Calculated properties

DFT (r2SCAN) run on tantalum nitride in P-6m2, #187 finished: bulk density of states at the Fermi energy = 0.0277 states/(eV atom)
PBEsol + non-self-consistent spin-orbit coupling on rescaled r2SCAN geometries run on iridium in Fm-3m, #225 finished: bulk density of states at the Fermi energy = 0.910 states/(eV atom)
DFT (r2SCAN) run on Mo3Si in Pm-3n finished: bulk density of states at the Fermi energy = 0.440 states/(eV atom)